When a neutral Rh vacancy in spinel CdRh<sub>2</sub>O<sub>4</sub> (28-site supercell) is calculated with PBEsol+DMFT, the maximum dynamically screened moment of a d shell in the paramagnetic state is 0.395 μB and the instantaneous d-shell moment (maximum over sites) is 1.299 μB.
When a neutral Pd vacancy (4-fold site) in F5 Pd2 Rb1 (space group Imma) (32-atom host supercell, chemical potentials taken from the elemental phases) is calculated with DFT-r2SCAN (remark: doubtful), the defect formation enthalpy ΔH<sub>f</sub> is -0.29 eV.
We ran r²SCAN+D3(BJ)-ATM on substitutional As on the S site (site 1 of 3) in a sheet of Hf2 Pt2 S3 Se5 (site fraction 1/9) and found that its valence band maximum below the vacuum level is 5.88 eV.
We ran r²SCAN+SOC on La3 Mg3 Pd1 Pt2 (space group P-62m) and found that its E<sub>form</sub> is -0.85 eV per atom.
We ran DFT-PBEsol on Fe3Ni3Pt (space group I4mm) and found that its total magnetic moment per atom is 1.47 μB per atom.
When the (001) surface of Fe2 Ir1 (space group Cmcm) (d<sub>slab</sub> = 6.0 Å) is calculated with DFT-PBEsol (remark: not the ground state; doubtful), the computed energy gap is 0.00 eV.
We ran DFT-PBEsol on S4 Sc2 Sr1 (space group Cmcm) and found that its E<sub>form</sub> is -2.07 eV per atom.
When MoNCl3 (space group P-1) is calculated with DFT (LDA), the computed largest spacing between adjacent energy levels near the Fermi level is 1.574 eV and the computed energy of the lowest unoccupied state relative to the highest occupied state is 1.574 eV.
We ran DFT-r2SCAN on neutral interstitial Li in Br6 Cs1 In2 La1 (space group R3) (40-atom host supercell, chemical potentials taken from the elemental phases) and found that its defect formation enthalpy ΔH<sub>f</sub> is 0.17 eV.
When the (110) surface of Ag3 Cu1 La4 (space group P4/mmm) (d<sub>slab</sub> = 7.8 Å) is calculated with DFT-HSE06, the computed energy gap is 0.00 eV.
We ran MS-PBEl on substitutional Mg on the In site (site 1 of 2) in Au13 In3 (space group P-6m2) (site fraction 1/6) (remark: doubtful: it includes the strain energy of another functional's geometry) and found that its substitution energy is -1.25 eV.
When a neutral N vacancy (next to 4 Ga) in As1 Ga4 In2 N5 (space group P3) (36-site supercell) is calculated with DFT-HSE06 (remark: doubtful), the total spin moment per cell is 0.000 μB and the largest local magnetic moment (spin contribution) is 0.000 μB.
When a neutral W vacancy (next to 4 Ta and 4 W) in Ta2 W3 (space group R-3m) (35-site supercell) is calculated with vdW-DF3-opt1, the mean density of states in a window of roughly ±0.4 eV centred on E<sub>F</sub> is 0.582 states/eV per atom.
When Ba3 Bi8 Ca1 Mg4 (space group I4mm) is calculated with DFT-r2SCAN, the density ρ is 6.855 g cm⁻³, the mean nearest-neighbor separation is 3.181 angstrom, the length of lattice vector a is 6.594 angstrom, the unit-cell parameter c is 24.75 angstrom, the average distance from Ba to its 12 nearest neighbors is 3.824 angstrom and the average distance from Ca to its 12 nearest neighbors is 3.764 angstrom.
We ran DFT (LDA) on the (111) surface of L12 Pt<sub>3</sub>Sn (space group Pm-3m) (d<sub>slab</sub> = 11.6 Å) and found that its mean density of states in a window of roughly ±0.2 eV centred on E<sub>F</sub> is 0.778 states/eV per atom.
When the (10-11) surface of Pt1 Rh1 (space group R-3m) (d<sub>slab</sub> = 9.4 Å) is calculated with rMS-RPBEl, the workfunction is 5.23 eV.
When the (101) surface of Au2 Mg3 Pt1 (space group P4/mmm) (d<sub>slab</sub> = 9.1 Å) is calculated with DFT (LDA) (remark: doubtful: it includes the strain energy of another functional's geometry), the surface energy γ is 1.45 J m-2.
We ran PET-OMat-S (machine-learned potential) on the (11-20) surface of Cd3 S2 Te1 (space group P3m1) (d<sub>slab</sub> = 4.3 Å) and found that its surface energy γ is 0.18 J m-2.
When Ca3 Mg1 O2 S2 (space group Cmmm) is calculated with DFT-PBEsol, the E<sub>form</sub> is -2.17 eV per atom.
We ran vdW-DF2 on Ni4 Pt4 Ru4 Ta1 Ti3 (space group Immm) (remark: doubtful: it includes the strain energy of another functional's geometry) and found that its mixing energy relative to TaRuNiPt and TiRuNiPt in the Pmmm structure is -2.415 meV atom⁻¹.
When Ag4 Hf1 (space group I4/mmm) is calculated with r²SCAN+SOC, the mean density of states in a window of roughly ±0.4 eV centred on E<sub>F</sub> is 0.523 states/eV per atom.
When Ca3Pd2Au7 (space group C2/m) is calculated with DFT-PBEsol (remark: doubtful: it relaxed to a cell whose proportions differ from the given one's by over 8%), the minimum optical phonon frequency ω<sub>min</sub> at the Γ point (imaginary modes negative) is 35.79 cm-1.
When substitutional Si on the Mg site (site 2 of 2) in β-magnesium molybdate (site fraction 1/4) is calculated with MVS, the total spin moment per cell is 2 μB and the largest local magnetic moment (spin contribution) is 0.731 μB.
We ran r²SCAN+rVV10 on substitutional Mn on the vanadium site (next to 1 Al, 7 Cr and 6 V) in Al1 Cr5 V6 (space group C2/m) (site fraction 1/12) and found that its mean density of states in a window of roughly ±0.4 eV centred on E<sub>F</sub> is 0.789 states/eV per atom.